Calculated properties

- antipolar orthorhombic (Pbca) ZrO2 with Mg on 6.25% of the cation sites and W on 6.25% of the cation sites, stress-free, one quasi-random Zr28Mg2W2O64 cell: PBEsol (remark: not checked against measurements) shortest axis of the pseudocubic unit cell 5.002 Å, pseudocubic lattice parameter b_pc, with a_pc ≤ b_pc ≤ c_pc 5.059 Å, largest pseudocubic lattice parameter 5.226 Å